Calculated properties

adsorbed Rh2 cluster on an α-cristobalite SiO$_2$(101) slab with areal densities of 2.4 nm⁻² for OSi(CH3)3 and 2.4 nm⁻² for OH, lowest form found, unreacted with the surface
functional: r2SCAN+rVV10
remark: this method missed its lab check; an atom lies within the surface; may include a change of the surface itself; rests on an intact structure that is metastable against reacting with the surface
−E$_{form}$ per atom of the adsorbed cluster, relative to isolated adatoms (positive = stable): 0.58 eV
energy to remove one atom from the cluster as an isolated adatom: 1.16 eV

a 3-atom Fe cluster on Mo(110), lowest form found, unreacted with the surface
functional: r2SCAN+rVV10
remark: this method missed its lab check
−E$_{form}$ per atom of the adsorbed cluster, relative to isolated adatoms (positive = stable): 0.24 eV
energy to remove one atom from the cluster as an isolated adatom: 0.45 eV
energy per atom relative to the bulk metal: 0.42 eV
binding energy per atom relative to free atoms (positive = bound): 4.47 eV

6-atom iron cluster on the (111) surface of silver, lowest form found, unreacted with the surface
functional: RPBE
remark: the same calculation in r2SCAN+rVV10 missed its lab check
−E$_{form}$ per atom of the adsorbed cluster, relative to isolated adatoms (positive = stable): 1.10 eV
energy to remove one atom from the cluster as an isolated adatom: 1.20 eV
energy per atom relative to the bulk metal: 1.37 eV
binding energy per atom relative to free atoms (positive = bound): 2.90 eV
energy required to break up into separate 4- and 2-atom clusters on the surface: 2.06 eV
energy required to break up into separate 3- and 3-atom clusters on the surface: 1.93 eV

adsorbed 2-atom Nb cluster on hydroxylated monoclinic-phase HfO$_2$($\bar{1}$11) carrying 2.3 terminal and 2.3 bridging OH per nm², lowest form found, unreacted with the surface
functional: HSE06+D3(BJ)//r2SCAN+rVV10
remark: the same calculation in r2SCAN+rVV10 missed its lab check; rests on an intact structure that is metastable against reacting with the surface
−E$_{form}$ per atom of the adsorbed cluster, relative to isolated adatoms (positive = stable): 0.97 eV
energy to remove one atom from the cluster as an isolated adatom: 1.93 eV
binding energy per atom relative to free atoms (positive = bound): 3.76 eV

a 4-atom Al cluster on bare Si(100), with buckled dimers (p(2×2)), lowest form found, unreacted with the surface
functional: r2SCAN+rVV10
remark: this method missed its lab check
−E$_{form}$ per atom of the adsorbed cluster, relative to isolated adatoms (positive = stable): 0.53 eV
energy to remove one atom from the cluster as an isolated adatom: 0.25 eV
energy per atom relative to the bulk metal: -0.07 eV
energy required to break up into separate 2- and 2-atom clusters on the surface: -0.47 eV

In_2 on clean RuO$_2$(110), lowest form found, unreacted with the surface
functional: PBEsol
remark: the same calculation in r2SCAN+rVV10 missed its lab check; the slab's magnetism may be an artefact
−E$_{form}$ per atom of the adsorbed cluster, relative to isolated adatoms (positive = stable): 0.02 eV
energy to remove one atom from the cluster as an isolated adatom: 0.04 eV
binding energy per atom relative to free atoms (positive = bound): 3.10 eV

a 6-atom Pd cluster on β-Si3N4(10-10) with 4.5 NH2 and 4.5 NH per nm², lowest form found, unreacted with the surface
functional: rev-vdW-DF2
remark: the same calculation in r2SCAN+rVV10 missed its lab check; may include a change of the surface itself; an atom lies within the surface
−E$_{form}$ per atom of the adsorbed cluster, relative to isolated adatoms (positive = stable): 0.86 eV
energy to remove one atom from the cluster as an isolated adatom: 0.99 eV

Mg2 on θ-TaN(0001) terminated by a full NH layer in place of the next N, lowest form found, unreacted with the surface
functional: PBEsol
remark: the same calculation in r2SCAN+rVV10 missed its lab check; an idealized termination
−E$_{form}$ per atom of the adsorbed cluster, relative to isolated adatoms (positive = stable): -0.04 eV
energy to remove one atom from the cluster as an isolated adatom: -0.09 eV
energy per atom relative to the bulk metal: 0.07 eV
binding energy per atom relative to free atoms (positive = bound): 1.65 eV

supported Pd_3 cluster on SiC(0001) (4H polytype, one terminal H on every top Si site), lowest form found, including any reaction with the surface
functional: PBEsol
remark: the same calculation in r2SCAN+rVV10 missed its lab check; it reacts with the surface, and a lower structure may well be missing
−E$_{form}$ per atom of the adsorbed cluster, relative to isolated adatoms (positive = stable): 0.60 eV
energy per atom relative to the bulk metal: 0.80 eV
binding energy per atom relative to free atoms (positive = bound): 3.64 eV

In_3 cluster on monolayer MoTe$_2$, lowest form found, unreacted with the surface
functional: PBEsol
remark: the same calculation in r2SCAN+rVV10 missed its lab check
−E$_{form}$ per atom of the adsorbed cluster, relative to isolated adatoms (positive = stable): 0.35 eV
energy to remove one atom from the cluster as an isolated adatom: 0.67 eV
binding energy per atom relative to free atoms (positive = bound): 1.64 eV

3-atom magnesium cluster on the (111) surface of iridium, lowest form found, unreacted with the surface
functional: RPBE
remark: the same calculation in r2SCAN+rVV10 missed its lab check
−E$_{form}$ per atom of the adsorbed cluster, relative to isolated adatoms (positive = stable): -0.04 eV
energy to remove one atom from the cluster as an isolated adatom: 0.02 eV
energy per atom relative to the bulk metal: -0.82 eV
binding energy per atom relative to free atoms (positive = bound): 2.15 eV

adsorbed Sb 3-mer on O-modified W(110) (2×1 adlayer, θ = 1/2, threefold-coordinated sites), lowest form found, unreacted with the surface
functional: PBEsol
remark: the same calculation in r2SCAN+rVV10 missed its lab check; a much lower form may have been missed; a cluster changed between flat and heaped in this method
−E$_{form}$ per atom of the adsorbed cluster, relative to isolated adatoms (positive = stable): -0.03 eV
energy to remove one atom from the cluster as an isolated adatom: 0.00 eV
binding energy per atom relative to free atoms (positive = bound): 3.67 eV